According to r2SCAN, Cu2Zn3(AsO4)4 (P1) has a mean Bader charge on copper atoms of 1.36 e, a mean Bader charge on zinc atoms of 1.43 e, a mean Bader charge on arsenic atoms of 2.81 e and a mean Bader charge on oxygen atoms of -1.14 e.
At the r2SCAN level, Pt2GaSb (P-6m2) shows a mean Pt Bader volume of 21.3 Å^3, a mean Ga Bader volume of 13.7 Å^3 and a mean Sb Bader volume of 19.1 Å^3.
According to r2SCAN, CoNiZnGe (F-43m) has a 400–700 nm absorption cross section per volume of a sphere in water in the small-particle limit of 17 μm²/μm³ and a 700–1350 nm absorption cross section per volume of a sphere in water in the small-particle limit of 9.2 μm²/μm³.
According to r2SCAN, Ag3Sc3ZrSe8 (R-3m) has a bulk modulus of 58 GPa.